First-principles data

[HSE06 hybrid DFT] TiAuIn2 (space group P4/mmm), ε_[001] = -2.4%, uniaxial: softest optical mode frequency at q = 0 (negative if unstable) = 54.33 cm^-1
[HSE06 hybrid DFT] Ba2P (space group I4/mmm): softest optical mode frequency at q = 0 (negative if unstable) = -41.72 cm^-1
[DFT (PBEsol)] ScNiCu (space group Imma): softest optical mode frequency at q = 0 (negative if unstable) = 106.0 cm^-1, λ = 0.294, electron mean free path λ (300 K) = 5.574 nm
[HSE06 hybrid DFT] Rh2AgSn (space group Fm-3m): softest optical mode frequency at q = 0 (negative if unstable) = 161.7 cm^-1
[r2SCAN meta-GGA] L12 Ni3Ge (space group Pm-3m), -4.5% biaxial strain in the (111) plane: softest optical mode frequency at q = 0 (negative if unstable) = 154.9 cm^-1
[DFT (PBEsol)] K2NaYI6 (space group R3): softest optical mode frequency at q = 0 (negative if unstable) = 27.19 cm^-1, average ε_∞ = 3.544, orientationally averaged refractive index in the long-wavelength limit = 1.883, extraordinary minus ordinary refractive index = 0.013
[HSE06 hybrid DFT] Ti4AsSiN2 (space group P-6m2): softest optical mode frequency at q = 0 (negative if unstable) = 136.1 cm^-1
[LDA+U] Sc2ZnSiO6 (space group R3): softest optical mode frequency at q = 0 (negative if unstable) = 141.5 cm^-1, average ε_∞ = 4.419, orientationally averaged refractive index in the long-wavelength limit = 2.102, extraordinary minus ordinary refractive index = -0.060
[HSE06 hybrid DFT] Cs2TeCl4Br2 (space group I4/mmm): softest optical mode frequency at q = 0 (negative if unstable) = 23.13 cm^-1
[PET-OMAD-S (machine-learned potential)] CdMg4SSe4 (space group Imm2): softest optical mode frequency at q = 0 (negative if unstable) = 37.12 cm^-1, average lattice thermal conductivity at 300 K = 4.772 W m⁻¹ K⁻¹, mean κ_lat of the monoisotopic crystal at T = 300 K = 4.905 W m⁻¹ K⁻¹
[DFT (PBEsol)] LiAuMoO4 (space group I-4): softest optical mode frequency at q = 0 (negative if unstable) = -74.70 cm^-1, average ε_∞ = 4.746, orientationally averaged refractive index in the long-wavelength limit = 2.179, extraordinary minus ordinary refractive index = 0.235
[HSE06 hybrid DFT] CsCl-type CoSi (space group Pm-3m), -0.75% biaxial strain in the (001) plane: softest optical mode frequency at q = 0 (negative if unstable) = 280.4 cm^-1